DFT results

β-Si3N4(0001) with 6.0 NH2 and 6.0 NH per nm², reaction N-H* + HfBr4 → N-HfBr3* + HBr (first ligand exchange), 1.50 nm² cell by r2SCAN+rVV10 → new Hf-N bond length in the product 2.06 Å